Task: estimate the BEEF-vdW result for Ge incorporated on the P sublattice (Ge(P)) (site 1 of 2) in monoclinic ordered MgSnP1.5As0.5 in #5 (1 in 12).
Answer: total spin moment ms of the cell 0.999 Bohr magnetons and maximum site-projected spin moment 0.270 Bohr magnetons

Q: What does PBEsol give for Mn incorporated on the Ge sublattice (Mn(Ge)) (site 2 of 3) in calcium metagermanate wollastonite (1 in 6)?
A: The total spin moment ms of the cell is 3 Bohr magnetons and the maximum site-projected spin moment is 2.235 Bohr magnetons.

Q: What does mBEEF give for Ag incorporated on the Hg sublattice (Ag(Hg)) in tetragonal Cu2HgO4 in #88 (1 in 4)?
A: The total spin moment ms of the cell is 1 Bohr magnetons and the maximum site-projected spin moment is 0.372 Bohr magnetons.

Task: estimate the r2SCAN+D3(BJ) result for Ge substituting for W in 2H-WSe2 in P63/mmc (1 in 18).
Answer: total spin moment ms of the cell 2 Bohr magnetons and maximum site-projected spin moment 0.214 Bohr magnetons

Q: What does PBEsol give for a neutral Ca interstitial (Ca(i)) in trigonal Ca2H3Br in #164 (54-atom cell)?
A: The total spin moment ms of the cell is 2 Bohr magnetons and the maximum site-projected spin moment is 0.207 Bohr magnetons.

Task: estimate the r2SCAN+D3(BJ) result for As incorporated on the Se sublattice (As(Se)) (site 2 of 3) in trigonal ordered InSe0.5S0.5 in #156 (1 in 9).
Answer: total spin moment ms of the cell 1 Bohr magnetons and maximum site-projected spin moment 0.295 Bohr magnetons

Q: What does optB88-vdW give for Na incorporated on the Sr sublattice (Na(Sr)) (site 2 of 2) in pseudowollastonite-type strontium metasilicate (1 in 6)?
A: The total spin moment ms of the cell is 0.993 Bohr magnetons and the maximum site-projected spin moment is 0.093 Bohr magnetons.

Task: estimate the HSE06 result for a neutral Mg-on-Si antisite defect (Mg(Si)) in β-dimagnesium silicide (48-atom cell) (remark: doubtful).
Answer: total spin moment ms of the cell 0.233 Bohr magnetons and maximum site-projected spin moment 0.001 Bohr magnetons

Q: What does r2SCAN+rVV10 give for a neutral Fe interstitial (Fe(i)) in orthorhombic CaFeOSe in #62 (32-atom cell)?
A: The total spin moment ms of the cell is 2 Bohr magnetons and the maximum site-projected spin moment is 3.281 Bohr magnetons.

Task: estimate the PBEsol result for Ru incorporated on the vanadium sublattice (Ru(V)) in cubic aluminium orthovanadate in #216 (1 in 4).
Answer: total spin moment ms of the cell 1 Bohr magnetons and maximum site-projected spin moment 0.464 Bohr magnetons

Q: What does r2SCAN give for a neutral Hf monovacancy (V(Hf)) (site 1 of 2) in orthorhombic Hf3Ni4As4 in #42 (33-atom cell)?
A: The total spin moment ms of the cell is 2.002 Bohr magnetons and the maximum site-projected spin moment is 0.473 Bohr magnetons.

Task: estimate the SCAN result for Cl incorporated on the C sublattice (Cl(C)) (2-fold site) in monoclinic dimagnesium tricarbide in #14 (1 in 18).
Answer: total spin moment ms of the cell 1 Bohr magnetons and maximum site-projected spin moment 0.172 Bohr magnetons

Task: estimate the r2SCAN result for Ba2Ga4PSe7 in P2 (far pair).
Answer: total spin moment ms of the cell 2 Bohr magnetons, maximum site-projected spin moment 0.449 Bohr magnetons and pairwise interaction energy ΔE_int (positive = repulsive) -0.003 eV

Task: estimate the PBEsol result for a neutral Br monovacancy (V(Br)) (site 2 of 3) in monoclinic ordered K0.4Li0.6Br in #12 (30-atom cell).
Answer: total spin moment ms of the cell 1 Bohr magnetons and maximum site-projected spin moment 0.057 Bohr magnetons

Q: What does PBEsol give for Ir incorporated on the Ag sublattice (Ir(Ag)) in monoclinic disilver carbonate (12.5% Ir) (remark: doubtful)?
A: The total spin moment ms of the cell is 0.425 Bohr magnetons and the maximum site-projected spin moment is 0.211 Bohr magnetons.

Q: What does PBEsol+SOC give for Sb incorporated on the S sublattice (Sb(S)) in monoclinic sulfur(VI) oxide in #14 (25% Sb)?
A: The total spin moment ms of the cell is 1 Bohr magnetons, the maximum site-projected spin moment is 0.565 Bohr magnetons and the magnitude of the largest atomic orbital magnetic moment is 0.005 Bohr magnetons.

Q: What does r2SCAN+rVV10 give for Pb incorporated on the Ta sublattice (Pb(Ta)) in M'-type yttrium orthotantalate (1 in 4)?
A: The total spin moment ms of the cell is 1 Bohr magnetons and the maximum site-projected spin moment is 0.245 Bohr magnetons.

Task: estimate the r2SCAN50 result for a neutral Fr monovacancy (V(Fr)) in orthorhombic FrAgS in #63 (24-atom cell) (remark: doubtful).
Answer: total spin moment ms of the cell 0.000 Bohr magnetons and maximum site-projected spin moment 0.000 Bohr magnetons

Task: estimate the r2SCAN result for Ag substituting for Y in β-Y2Si2O7 in C2/m (16.7% Ag).
Answer: total spin moment ms of the cell 2 Bohr magnetons and maximum site-projected spin moment 0.804 Bohr magnetons

Task: estimate the HSE06+D3(BJ) result for P incorporated on the S sublattice (P(S)) (site 1 of 7) in trigonal ordered Hf0.75Zr0.25S1.75Se0.25 in #156 (1 in 28) (remark: doubtful).
Answer: total spin moment ms of the cell 0.000 Bohr magnetons and maximum site-projected spin moment 0.000 Bohr magnetons

Task: estimate the MGGAC result for Ag incorporated on the Cd sublattice (Ag(Cd)) in monoclinic CdInGaO4 in #8 (1 in 4) (remark: doubtful: the run may have ended in a false, metastable or unconverged electronic or spin state).
Answer: total spin moment ms of the cell 0.948 Bohr magnetons

Task: estimate the vdW-DF2 result for Bi incorporated on the Ge sublattice (Bi(Ge)) (4-fold site) in tetragonal trigermanium tetranitride in #141 (1 in 12) (remark: doubtful).
Answer: total spin moment ms of the cell 0.165 Bohr magnetons and maximum site-projected spin moment 0.026 Bohr magnetons

Task: estimate the HSE06 result for As incorporated on the S sublattice (As(S)) (site 1 of 2) in orthorhombic UScS3 in #63 (16.7% As).
Answer: total spin moment ms of the cell 4.772 Bohr magnetons and maximum site-projected spin moment 2.281 Bohr magnetons

Q: What does LDA give for a neutral Te monovacancy (V(Te)) (site 6 of 7) in trigonal ordered W0.5Mo0.5S0.25Te1.75 in #156 (36-atom cell) (remark: doubtful: the moment doesn't fit the electron count, so bands are partly filled on this k-mesh)?
A: The total spin moment ms of the cell is 0.560 Bohr magnetons and the maximum site-projected spin moment is 0.150 Bohr magnetons.

Task: estimate the HSE06 result for Ga incorporated on the Si sublattice (Ga(Si)) in rhombohedral Co3Al3Si in #166 (1 in 4) (remark: doubtful).
Answer: total spin moment ms of the cell 6.229 Bohr magnetons

Q: What does r2SCAN give for a neutral As-on-Cr antisite defect (As(Cr)) in cubic CrAsTe in #198 (24-atom cell)?
A: The total spin moment ms of the cell is 21 Bohr magnetons and the maximum site-projected spin moment is 3.132 Bohr magnetons.

Q: What does PBEsol give for Br substituting for S (next to 2 Cr and 1 Sb) in CrSbS3 in Pnma (1 in 24) (remark: doubtful: the moment doesn't fit the electron count, so bands are partly filled on this k-mesh)?
A: The total spin moment ms of the cell is 23.44 Bohr magnetons and the maximum site-projected spin moment is 2.697 Bohr magnetons.

Q: What does PBEsol+U give for Mn incorporated on the Ta sublattice (Mn(Ta)) in orthorhombic ditantalum pentoxide in #65 (1 in 12)?
A: The total spin moment ms of the cell is 2 Bohr magnetons and the maximum site-projected spin moment is 2.741 Bohr magnetons.

Task: estimate the PBEsol result for Sr incorporated on the K sublattice (Sr(K)) in rhombohedral K2B2ZrO6 in #166 (1 in 8) (remark: doubtful).
Answer: total spin moment ms of the cell 0.109 Bohr magnetons and maximum site-projected spin moment 0.025 Bohr magnetons

Q: What does r2SCAN give for P incorporated on the O sublattice (P(O)) (4-fold site) in monoclinic Ba2LaTaO6 in #12 (1 in 24)?
A: The total spin moment ms of the cell is 1 Bohr magnetons and the maximum site-projected spin moment is 0.456 Bohr magnetons.

Q: What does r2SCAN+D3(BJ)-ATM give for Cd incorporated on the Sc sublattice (Cd(Sc)) (site 1 of 4) in monoclinic ordered Sc2Hf0.5Ti0.5O5 in #8 (1 in 12)?
A: The total spin moment ms of the cell is 1 Bohr magnetons and the maximum site-projected spin moment is 0.483 Bohr magnetons.

Task: estimate the PBEsol result for Ga incorporated on the Cd sublattice (Ga(Cd)) in wurtzite cadmium(II) telluride in #186 (1 in 18) (remark: doubtful).
Answer: total spin moment ms of the cell 0.250 Bohr magnetons and maximum site-projected spin moment 0.054 Bohr magnetons